{"formula": "the reaction CH3OH* → CH3O* + H* on Ru(0001) precovered with 5.9 Cl per nm²", "case": "1.02 nm² cell", "xc": "harmonic transition-state theory on RPBE//rev-vdW-DF2", "remark": "any barrier to entering the layer is left out", "log10 of the reaction probability per collision from the gas (300 °C, if the layer doesn't block it)": -10.2}
{"formula": "breakdown of Al(CH3)3* into Al(CH3)2* and CH3* on an Mo(110) surface carrying a preadsorbed Cl layer of 5.3 atoms per nm²", "case": "1.12 nm² cell", "xc": "harmonic transition-state theory on r2SCAN+rVV10//rev-vdW-DF2", "remark": "the same calculation in rev-vdW-DF2 missed its lab check on clean surfaces' barriers; the layer rearranges into a higher form than its reference, and a lower one may exist; may be too fast, as any rise to the separated fragments isn't counted", "log10 of the reaction probability per collision from the gas (300 °C, if the layer doesn't block it)": 0.0}